| Compound | Symmetry | Method | Remark | Formation energy per atom [eV/atom] |
|---|---|---|---|---|
| LuTaO4 | Cmmm | GGA-PBEsol | - | -3.21 |
| rhombohedral CuBiPI | #160 | PET-OMat-S (machine-learned potential) | - | -0.06 |
| monoclinic Sc3InAlN5 | #8 | GGA-PBEsol | doubtful: it includes the strain energy of another functional's geometry | -1.43 |
| monoclinic Sn3GeO4 | #8 | SevenNet-0 (machine-learned potential) | doubtful: it includes the strain energy of another functional's geometry | -1.16 |
| Ga4NAs2Sb | Pmm2 | GGA-PBEsol | - | -0.15 |
| WTiO4 | I-4m2 | GGA-PBE | - | -2.36 |
| rhombohedral ScAlO3 | #161 | SevenNet-0 (machine-learned potential) | - | -3.28 |
| trigonal SbTaS4 | #156 | SCAN | doubtful: it includes the strain energy of another functional's geometry | -0.55 |
| Ge2In2O5 | P-3m1 | MACE-MPA-0 (machine-learned potential) | doubtful: it includes the strain energy of another functional's geometry | -1.21 |
| rhombohedral AgTaO3 | #167 | GGA-PBE | doubtful: it includes the strain energy of another functional's geometry | -1.97 |
| rhombohedral NbSbCl | #160 | PBE+D3(BJ) | - | -0.54 |
| orthorhombic Zn3Ge3P4F4 | #44 | GGA-PBE | - | -0.72 |